Computed values

[PBEsol] Si(111), with one H on each top Si atom, band of the antisymmetric C-H stretch of CH3 bonded to N (6 modes per cell) at the reacting site after the step Si-H* + Hf(NEtMe)4 → Si-Hf(NEtMe)3* + HNEtMe, 1.2 nm² cell (remark: the product may have lower forms): intensity-weighted average harmonic wavenumber = 2929 1/cm
[HSE06 at r2SCAN's lattice] α-quartz SiO₂ (P3₂21, No. 154), sulfur–phosphorus defect pair (S(O)–P(Si)), charge -1, C1 symmetry, local vibrational mode: the 2nd highest of 2 found about its light atoms, mostly of atoms other than the defect's P, in a phonon gap (remark: its lab check passed, but had no case like this; further local modes may be missing): harmonic wavenumber ν̃ = 935 1/cm
[r2SCAN+rVV10] OH-covered monoclinic HfO₂(1̄11) (2.3 terminal OH nm⁻², 2.3 bridging OH nm⁻²), band of the O-H stretch of hydrogen-bonded OH bonded to two Hf (the lower in wavenumber of 2 such; one mode per cell) at the reacting site after the step O-H* + WF6 → O-WF5* + HF, cell area 1.3 nm² (remark: such values missed their lab check in r2SCAN+rVV10; the product may have lower forms): band position (harmonic approximation) = 3383 1/cm, harmonic wavenumber with deuterium substituted for hydrogen = 2464 1/cm
[PBEsol at r2SCAN's lattice] β-Si3N4 (P63/m), interstitial H, charge +1, C3 symmetry, local vibrational mode: the 3rd highest of 3, mostly of atoms other than the defect's H, 2-fold degenerate, in a phonon gap (remark: its lab check passed, but had no case like this; may lie within the host's longitudinal optical band): harmonic wavenumber ν̃ = 766 1/cm